According to PBEsol, the (110) face of V₂Ti₃ZrC₆ (space group C2/m, no. 12) (8.7 Å thick layer) has a computed E_gap of 0.00 eV.
According to PET-OMat-S (machine-learned potential), ScY₂Ga₂InN₆ (space group Amm2, no. 38) (remark: doubtful: the cell and its end members may not have kept one structure) has a ΔE_mix vs. Amm2 InGa₂Sc₃N₆ and Amm2 InGa₂Y₃N₆ of -4.317 meV/atom.